Simulation summary

According to ωB97M-V//r2SCAN+rVV10, the ligand transfer F* + Ga(CH3)3 → CH3* + GaF(CH3)2, which hands CH3 to a top Hf atom (originally bonded to 6 F) on HfF4 (100) (1.52 nm² cell) (remark: r2SCAN+rVV10 missed its lab check on barriers; a lower path may exist) has an Ea from the adsorbed state of 0.10 eV, a transition-state energy relative to the separated reactants of -0.92 eV and a reverse reaction barrier with the products still adsorbed of 0.21 eV.
According to HSE, an O interstitial near the Al2SiO5/GaN(0001) interface (0.4 Å into the amorphous Al2SiO5 from interface 2, the N face, (000-1), of GaN against Al2SiO5, bonded to 1 H + 1 N at charge 0, bonded to 2 Al at charge -2) (remark: one site in one model; a metastable level; includes a wider rearrangement of the stack; the defect moves or rebonds away from this site; this method missed its lab check; includes rebonding) has a position of the vertical -1 → -2 level above the top of the valence band of GaN of 2.20 eV, an energy gained by relaxing the defect in charge state -2 from the geometry of charge state -1 of 1.66 eV and a configuration-coordinate difference ΔQ between the -1 and -2 charge states of 4.9 amu^½ Å.
According to RPBE//r2SCAN+rVV10, the reaction MgCl2(N2H4)2* + 2 H* (on O) → Mg vacancy holding 2 H + MgCl2(N2H4)2(g) at a top Mg atom (originally bonded to 5 O) on bare MgO(100) surface (1.41 nm² cell) (remark: not checked against measurements; a state may be metastable) has a ΔE_des of the etch product of 0.98 eV.
According to r2SCAN on r2SCAN+rVV10 geometries, the reaction Si-O + NH3 → Si-NH2 + H-O of one molecule with one Si-O bond in densified amorphous SiO2 (at one 1.62 Å bond picked as typical, with the attacked Si bonded to 4 O, and the leaving O to 2 Si at an angle of 125° to the bond) (remark: not checked against measurements; the glass is a bond-switching model; other bonds change too) has a pre-reaction complex (PRC) formation energy from the free gas molecule and the empty glass host of 1.15 eV.
At the r2SCAN molecular dynamics level, the recoil ejection of F from the surface of initially bare TiN(100), then modified (N replaced by 3 F: 2.8 per nm²) (kick along the outward normal to the F atom, which has 4 F-Ti bonds to the surface and lies 2.13 Å below the highest atom, 0.71 nm² cell at 0 K, one trajectory after a recoil of 7.93 eV) (remark: the fragment may still share charge with the slab where its flight was stopped) shows a fluorine height increase Δh at 54.36 fs of 3.58 angstrom and a fluorine height increase Δh at 65.52 fs of 4.07 angstrom.
At the rev-vdW-DF2 level, the ALD surface step MoOCl4* + B* → MoOCl3* + BCl* on Mo(321) with 16.2 nm⁻² of preadsorbed B (1.11 nm² cell) (remark: the surface itself rearranges; the search may have missed a lower arrangement of the layer) shows a TS Mo···Cl distance (bond cleavage) of 2.72 angstrom, a Cl-B separation at the saddle point for the nascent bond of 2.20 angstrom, a magnitude of the TS imaginary frequency with the slab atoms held fixed of 125 1/cm, a net Bader charge on the adsorbate in the activated complex of -1.65 e and a zero-point vibrational energy correction to the forward reaction barrier of -0.03 eV.
At the ωB97M-V//r2SCAN+rVV10 level, the reaction Sn* + 4 F* + 2 CH3COOH(g) → Sn vacancy + SnF2(CH3COO)2(g) + 2 HF(g) at a top Sn atom (originally bonded to 6 F) on SnF4 (001) (1.65 nm² cell) (remark: r2SCAN+rVV10 missed its lab check on which materials etch) shows an overall reaction energy per atom removed of 3.62 eV.
According to LAK on r2SCAN geometries, an O atom (bonded to 3 Ga and 1 Zn; to 2 Ga and 1 Zn without the defect; 2.33 Å from the defect) at an O vacancy holding two H (charge +2; as one H on metal and a hydroxyl; the missing O was bonded to 2 Ga and 1 Zn; nearest metals Ga at 1.7 Å, Ga at 1.9 Å, Zn at 2.3 Å, Zn at 2.7 Å and Ga at 3.4 Å) in non-crystalline Ga-Zn oxide of metal composition Ga:Zn = 1:1 (remark: such values missed their lab check; a learned potential made the glass) has a C_Q(¹⁷O) of -3.58 MHz.
At the PBEsol (partly with r2SCAN force constants) + T-matrix and Boltzmann transport level, a Pb-on-In substitution (Pb_In) in cubic InAs (F-43m) (charge +1, no free-carrier scattering, 1e20 defects/cm³) (remark: the same calculation in r2SCAN missed its lab check on dopants that give free carriers; the defect's scattering is probably a little low; the host's gap nearly or wholly closes in this functional) shows a LTC at 300 K with a 20 nm boundary MFP of 2.78 W/m·K, a LTC at 300 K with a 100 nm boundary MFP of 5.53 W/m·K and a LTC at 300 K with a 1000 nm boundary MFP of 10.2 W/m·K.
According to r2SCAN on r2SCAN+rVV10 geometries, an O atom (in Cl2MoO2; bonded to Mo, and to Sn of the surface) of reacted MoO2Cl2 (turned into Cl2FMoO2 (with F from the slab, on F and Sn)) on rutile SnO2(110) fluorinated to 4.7 bridging and 4.7 terminal F atoms nm⁻² (coverage 0.78 per nm²) (remark: other products may be lower) has an O Bader charge (ground state) of -1.08 e, a Bader charge on O in the core-hole state, including the charge of the hole of -0.71 e and a Bader electron gain ΔN of the adsorbate in response to core ionization (overestimates the transferred charge) of 0.29.
At the r²SCAN level, the C–La complex (C_O–La_Hf) in ferroelectric orthorhombic HfO2 (charge -1, at a 4-fold site of O, C1 symmetry, atom: the defect's C, with 1 O, 3 Hf and 1 La as neighbours) shows an ωE (stiffest axis, all other atoms clamped) of 846 1/cm, a single-atom vibrational frequency along the axis of intermediate stiffness with all other atoms frozen of 583 1/cm and a ν̃_E (softest axis, all other atoms fixed) of 525 1/cm.
According to transition-state theory on HSE06-D3(BJ)//r2SCAN+rVV10 with a ωB97M-V cluster correction, the etch step (*Si)(*SiH)2Si(CH3) + H2O(g) → (*Si)(*SiH)Si(CH3)(OH) + *SiH2 (H2O breaking the Si-Si chain bond) on hydrogen-terminated silicon (110) with one Si-H bond per top-layer atom (1.25 nm² cell) (remark: r2SCAN+rVV10 missed its lab check on barriers) has a decadic logarithm of the barrier-crossing frequency per vacant site in s⁻¹ from the gas at 1 Torr and 25 °C of -40.7, a decadic logarithm of the barrier-crossing frequency per vacant site in s⁻¹ from the gas at 1 Torr and 250 °C of -22.4, a decadic logarithm of the barrier-crossing frequency per vacant site in s⁻¹ from the gas at 1 Torr and 600 °C of -12.6 and a log10 of the rate constant in s⁻¹ for reaction from the adsorbed state at 25 °C of -34.6.